DFT results

1. InGa2TeSe2 in P1, neutral Te vacancy (next to 3 Ga), 36-atom cell: r²SCAN+rVV10 calculated max. energy gap near E_F 0.716 eV, calculated ε(lowest unoccupied) − ε(highest occupied) 0.716 eV
2. ordered Cs0.5Rb0.5GdSe2 in P2/m: HISS net spin moment 1.8 μB/atom
3. Al2S2Se2Zn in P-42m: GGA-PBEsol elastic stiffness constant C33 72.69 GPa, elastic stiffness constant C44 38.12 GPa, highest phonon frequency at q = 0 for the cell used in the calculation 474.1 1/cm, VRH Poisson's ratio 0.264, isotropic aggregate V_P 4.955 km s⁻¹, S-wave velocity of the polycrystalline material 2.808 km s⁻¹
4. Ta8Ti (110) surface in I4/mmm, 13.9 Å thick film: SOGGA (remark: doubtful: it includes the strain energy of another functional's geometry) surface energy γ 2.7 J/m2
5. Ru3ScTi2 in P4/mmm, neutral Ti antisite on the Ru site (Ti_Ru) (next to 6 Ru, 4 Sc and 4 Ti), 54-atom cell, chemical potentials of the pure elements: r²SCAN+SOC (remark: doubtful: it includes the strain energy of another functional's geometry) formation enthalpy 2.2 eV
6. Rh3CuGa4 in I4/mmm, (100) surface, 6.0 Å film: MACE-MPA-0 (machine-learned potential) (remark: doubtful) surface energy γ 0.9 J/m2
7. Y2TeSe in P63/mmc, I substituting for Se, 1 in 8: OFR2 near-Fermi-level density of states (DOS, window half-width ≈ 0.4 eV) 0.434 states/eV per atom
8. ClCsF (110) surface in I4/mmm, 6.0 Å thick film: PET-MAD-S 1.6+D3(BJ) (machine-learned potential) surface energy γ 0.2 J/m2